HSE06 on r2SCAN geometries predicts that an In atom (bonded to 5 O at 2.07 to 2.22 Å) in amorphous indium gallium zinc oxide with an atomic ratio of In:Ga:Zn = 2:1:1 (defect-free, quenched sample 1) (remark: such values missed their lab check, which had only other elements; a learned potential made the glass) has a ¹¹⁵In NMR quadrupolar coupling parameter C_Q of -138 MHz.
HSE06 on r2SCAN geometries predicts that an In atom (bonded to 5 O; 3.73 Å from the defect) at an O vacancy (charge +2; the missing O was bonded to 3 Ga; nearest metals Ga at 1.7 Å, Ga at 2.1 Å, Ga at 2.7 Å, Ga at 2.7 Å and In at 3.3 Å) in amorphous InGaZnO4 (cooled at 3 K/ps) (remark: such values missed their lab check, which had only other elements; a learned potential made the glass; includes a lasting rearrangement of the glass) has a ¹¹⁵In NMR quadrupolar coupling parameter C_Q of -226 MHz.